Compound; Space group; Method; Result
VMo3H4; #194; r²SCAN; bulk modulus 244 GPa
CeSc4Al5; R-3m; r²SCAN; volume 20.4 Å³ per atom
potassium hexabromopalladate; #225; PBE; volume 32.4 Å³ per atom
K7Si3C32F21; #1; r²SCAN+rVV10; "shear modulus 41 GPa; Young's modulus 102 GPa"
Na2AuBi; #92; r²SCAN+rVV10; energy of formation -0.24 eV per atom
Lu2In; Pnma; r²SCAN; "density 9.79 g/cm³; energy above competing phases 6 meV/atom; cohesive energy 4.09 eV/atom; states at Fermi level 0.86 per eV per atom"
Mn4Co2GaAl; P1; r²SCAN; "density 6.82 g/cm³; cohesive energy 3.78 eV/atom; states at Fermi level 0.50 per eV per atom"
LaMnI; #164; r²SCAN+rVV10; "density 5.49 g/cm³; energy above competing phases 92 meV/atom; cohesive energy 3.82 eV/atom; states at Fermi level 0.54 per eV per atom"
Ba2SnPoO6; #148; r²SCANh; energy of formation -2.19 eV per atom
LaOS; #64; r²SCAN+rVV10; "shear modulus 44 GPa; Young's modulus 115 GPa"
SrCa2H4Te; P4mm; r²SCAN; volume 18.0 Å³ per atom
NiHf2O5; #87; PBE; "density 9.52 g/cm³; energy above competing phases 164 meV/atom; cohesive energy 6.79 eV/atom"